Calculated properties

## monoclinic hafnium dioxide (space group P2$_{1}$/c), C–C defect pair ($\mathrm{C_{O}}$–$\mathrm{C_{O}}$), most stable configuration of each charge state
HSE06 results
remark: the supercell may bias an open shell's anisotropy; not checked against measurements
thermodynamic transition level ε(+2/+1) relative to the valence band maximum at a hydrostatic volumetric strain of -1.5%: 3.522 eV
(+2/+1) charge transition level above the VBM at -2% biaxial strain in the (001) plane: 3.559 eV
(+2/+1) charge transition level above the VBM at +2% biaxial strain in the (001) plane: 3.591 eV
defect level E(+2/+1) − E$_{v}$, uniaxially stressed along [100] to -1% strain: 3.575 eV
defect level E(+2/+1) − E$_{v}$, uniaxially stressed along [100] to +1% strain: 3.513 eV

## 3C-silicon carbide (space group F$\bar{4}$3m), substitutional W impurity at the Si site, most stable configuration of each charge state
HSE06 results
remark: not checked against measurements
thermodynamic transition level ε(+2/+1) relative to the valence band maximum at a hydrostatic volumetric strain of -1.5%: 1.119 eV
thermodynamic transition level ε(+2/+1) relative to the valence band maximum at a hydrostatic volumetric strain of +1.5%: 1.078 eV
charge transition level ε(+2/+1) relative to the VBM at -2% biaxial strain in the (001) plane, most favorable defect orientation: 0.970 eV
charge transition level ε(+2/+1) relative to the VBM at +2% biaxial strain in the (001) plane, most favorable defect orientation: 0.844 eV
Fermi level above E$_{V}$ at which the stable charge state changes between +2 and +1, for the lowest-energy defect orientation at -1% strain under uniaxial stress along [110]: 1.017 eV
Fermi level above E$_{V}$ at which the stable charge state changes between +2 and +1, for the lowest-energy defect orientation at +1% strain under uniaxial stress along [110]: 1.033 eV

## α-aluminium oxide, substitutional Hg impurity at the Al site, most stable configuration of each charge state
HSE06 results
remark: the supercell may bias an open shell's anisotropy; not checked against measurements
thermodynamic transition level ε(0/-1) relative to the valence band maximum at a hydrostatic volumetric strain of -1.5%: 1.901 eV
thermodynamic transition level ε(0/-1) relative to the valence band maximum at a hydrostatic volumetric strain of +1.5%: 1.829 eV
(0/-1) charge transition level above the VBM at -2% biaxial strain in the (001) plane: 1.978 eV
(0/-1) charge transition level above the VBM at +2% biaxial strain in the (001) plane: 1.561 eV
Fermi level above E$_{V}$ at which the stable charge state changes between 0 and -1, for the lowest-energy defect orientation at -1% strain under uniaxial stress along [100]: 1.910 eV
Fermi level above E$_{V}$ at which the stable charge state changes between 0 and -1, for the lowest-energy defect orientation at +1% strain under uniaxial stress along [100]: 1.840 eV